Simulation summary

According to rev-vdW-DF2, a nanosheet of GeSeTe (space group No. 156) (4-layer) (remark: doubtful) has a work function of 5.29 eV.
At the r2SCAN meta-GGA level, ordered ScSi₀.₅Ge₀.₅ (space group No. 6) shows a density of states within about 0.4 eV of the Fermi level of 0.481 states/eV per atom and an energy of mixing from ScSi and ScGe in the Cmcm structure of 8.193 meV/atom.
At the r2SCAN meta-GGA level, SrSiH₆ (space group No. 166) shows a volume of 9.7 Å³ per atom.
According to rev-vdW-DF2, a Sb_S center in K₂WO₃S (space group No. 2) (sublattice concentration 1/4) (remark: doubtful: it includes the strain energy of another functional's geometry) has a substitution energy of 3.60 eV.
According to rev-vdW-DF2, ScPtSn (space group No. 186) (remark: doubtful: it includes the strain energy of another functional's geometry) has a formation energy of -0.96 eV per atom.
At the TM level, the (100) RuRh₂Pt surface (space group No. 119) (thickness t = 5.7 Å) (remark: doubtful: it includes the strain energy of another functional's geometry) shows a surface energy of 3.04 J/m².
At the PET-OMat-S (machine-learned potential) level, a Ru_Fe center (next to 8 Fe) in Fe₆Si (space group No. 166) (sublattice concentration 1/24) shows a substitution energy of 0.73 eV.
At the r2SCAN meta-GGA level, a neutral Hᵢ center in Hf₂ZrCo₄Si₄ (space group No. 71) (periodic cell with 33 atoms) shows a density of states within about 0.4 eV of the Fermi level of 0.586 states/eV per atom.
At the DFT-LDA level, the (010) VMo₂ surface (space group No. 63) (thickness t = 19.5 Å) (remark: doubtful: it includes the strain energy of another functional's geometry) shows a surface energy of 3.29 J/m².
According to HSE06 hybrid DFT, YbCuSb₂ (space group No. 129) has a density of states within about 0.2 eV of the Fermi level of 0.368 states/eV per atom.
According to DFT (PBEsol), the (100) UCu₂Ge₂ surface (space group No. 139) (thickness t = 4.0 Å) has a surface energy of 1.65 J/m².
In experiments on SrBi2O6 (P-31m), the band gap is 1.93 eV (PbSb2O6 type). According to optB88-vdW, SrBi2O6 (space group P-31m) has a theoretical widest gap near the Fermi level of 1.320 eV and a theoretical gap between filled and empty levels of 1.320 eV.
According to vdW-DF2, Si substituting for Sb (site 3 of 3) in In6AsSb5 (space group P-1) (1 in 10) has a density of states within about 0.4 eV of the Fermi level of 0.588 states/eV per atom.
At the r2SCAN+SOC level, a Pb_Ge center in Sc₄GeN₃ (space group No. 194) (sublattice concentration 1/6) shows a density of states within about 0.4 eV of the Fermi level of 0.189 states/eV per atom.
At the r2SCAN meta-GGA level, Pd substituting for Ag (14-fold site) in SrAg6Sn2 (space group P4/mmm) (1 in 24) shows a lattice constant a of 4.711 Å, a lattice constant c of 8.932 Å, a mean distance from the doped site to its 14 nearest neighbours of 2.996 Å and a change in volume per atom of -0.373 %.
According to r2SCAN meta-GGA, a neutral In-on-As antisite (5-fold site) in In3AsSb2 (space group Cm) (24-atom cell) has a density of states within about 0.4 eV of the Fermi level of 0.333 states/eV per atom.